First-principles data

H + B system (two neutral atoms in free space), lowest electronic state found, head-on collision, by centre-of-mass energy
functional: scalar-relativistic MP2
remark: not checked against measurements
turning-point distance for a collision energy of 1 eV: 0.787 Å
turning-point distance for a collision energy of 3 eV: 0.732 Å
turning-point distance for a collision energy of 10 eV: 0.614 Å
turning-point distance for a collision energy of 30 eV: 0.4569 Å
turning-point distance for a collision energy of 100 eV: 0.2673 Å
turning-point distance for a collision energy of 300 eV: 0.1335 Å

amorphous In-Ga-Zn oxide (In:Ga:Zn = 10:1:1), In atom (bonded to 6 O; 3.35 Å from the defect) at interstitial H (charge -1; as H on metal; nearest metals In at 1.8 Å, In at 1.9 Å, Ga at 3.1 Å, Ga at 3.3 Å and In at 3.3 Å)
functional: r2SCAN
remark: not checked against measurements; a learned potential made the glass; usually not the lowest form at this charge; includes a lasting rearrangement of the glass; without the cell's charged background, about 0.2 eV higher per unit of positive charge; with the core hole its sign may differ
In 1s BE shift (initial state only) vs. mean In BE of the defect-free film: 0.36 eV
In 1s binding energy shift in the initial-state approximation, relative to the same atom without the defect: -0.30 eV